DFT results

c-BN, substitutional erbium on the boron site, μi = μi(pure element) for every species; hybrid DFT (HSE06) (remark: not converged with the cell's size; the guest's 4f shell is frozen; not checked against measurements); E_form (E_F at midgap) 9.58 eV; favoured charge state with the Fermi energy at the middle of the band gap 0.00 e; defect formation energy at the valence band maximum (q = 0) 9.58 eV
zinc-blende ZnS, Si on the S site (Si_S), chemical potentials referenced to the elemental phases; hybrid DFT (HSE06) (remark: not checked against measurements); E_form (E_F at midgap) 5.10 eV; favoured charge state with the Fermi energy at the middle of the band gap 0.00 e; defect formation energy at the valence band maximum (q = +4) 1.87 eV; defect formation energy at the valence band maximum (q = +2) 3.04 eV; defect formation energy at the valence band maximum (q = +1) 3.97 eV; defect formation energy at the valence band maximum (q = 0) 5.10 eV
trigonal yttrium oxyfluoride, Fe on the Y site (Fe_Y), chemical potentials referenced to the elemental phases; r2SCAN with HSE06 band edges (remark: not checked against measurements); E_form (E_F at midgap) 6.77 eV; favoured charge state with the Fermi energy at the middle of the band gap 0.00 e
Al8SbAs7 (F-43m), interstitial C, an ordered alloy, with the pure elements as reservoirs; hybrid DFT (HSE06) (remark: a lower state may be missing; not checked against measurements); E_form (E_F at midgap) 4.12 eV; favoured charge state with the Fermi energy at the middle of the band gap 0.00 e; defect formation energy at the valence band maximum (q = +1) 3.82 eV; defect formation energy at the valence band maximum (q = 0) 4.12 eV; defect formation energy at the valence band maximum (q = -1) 5.43 eV; defect formation energy at the valence band maximum (q = -2) 7.02 eV